Computed values

Crystal & Space group & Case & Method & Remark & Energy relative to the P-6m2 structure [meV/atom] \\
\hline
h-boron nitride & P6$_{3}$/mmc & - & r²SCAN & doubtful: it includes the strain energy of another functional's geometry & 1.76 \\
InS & C2/m & - & PET-OMAD-S (machine-learned potential) & doubtful: it includes the strain energy of another functional's geometry & 0.61 \\
beta-GaSe & P63/mmc & started as P63/mmc & r2SCAN+D3(BJ) & - & -0.01 \\
2H-carborundum & - & initialized in the wurtzite phase & GGA-PBEsol & doubtful: it includes the strain energy of another functional's geometry & -559.2 \\
AlInN$_{2}$ & P3m1 & - & GGA-PBE & - & -267.5 \\
AlScN$_{2}$ & Pna2$_{1}$ & - & r2SCAN+rVV10 & - & -110.5 \\